Calculated properties

GaAlIn3BAs6 in Cm by HSE06 -> harmonic average of the effective mass of holes over crystal directions 0.137 m₀, mixing enthalpy with respect to Cm GaAl4BAs6 and Cm GaIn4BAs6 -13.46 meV atom⁻¹
Br6KLiSn2 in R3 by mTASK -> harmonic average of the effective mass of holes over crystal directions 0.712 m₀
C5Si4Zr in I-4 by HSE06 (remark: doubtful) -> harmonic average of the effective mass of holes over crystal directions 1.245 m₀
AcAlLi2SSe3 in Cm by r²SCAN -> harmonic average of the effective mass of holes over crystal directions 0.670 m₀
Al3AsGaPSb2 in Amm2 by r²SCAN+D4 -> harmonic average of the effective mass of holes over crystal directions 0.207 m₀, mixing enthalpy with respect to Amm2 Ga4PAsSb2 and Amm2 Al4PAsSb2 7.018 meV atom⁻¹
GaI4Na3 in I4/mmm by HLE16 -> harmonic average of the effective mass of holes over crystal directions 0.478 m₀
C7Si4Ti3 in R3m by r²SCAN -> harmonic average of the effective mass of holes over crystal directions 0.746 m₀
CdMg2O4Zn in I-4 by MGGAC -> harmonic average of the effective mass of holes over crystal directions 1.214 m₀